1. lanthanum nickel arsenide La2NiAs (No. 63): r2SCAN+rVV10 interband part of Im ε(ω) at a photon energy of 0.5 eV 37, interband part of Im ε(ω) at a photon energy of 0.75 eV 24, interband part of Im ε(ω) at a photon energy of 1 eV 20, interband part of Im ε(ω) at a photon energy of 1.25 eV 13, interband part of Im ε(ω) at a photon energy of 1.5 eV 11, interband part of Im ε(ω) at a photon energy of 2 eV 11
2. AlSnSe (R-3m): HSE06 hybrid DFT computed band gap 0.00 eV
3. SrTe2O6 (No. 149): r2SCAN meta-GGA r2SCAN band gap without spin-orbit coupling 2.60 eV
4. francium ytterbium fluoride Fr2YbF4 (No. 139): HSE06 hybrid DFT computed band gap 0.65 eV